Calculated properties

r2SCAN meta-GGA run on Cd1 La1 O1 Sb1 (P4/nmm, #129) finished: valence-band separation Ev1 − Ev2 = 0.00 eV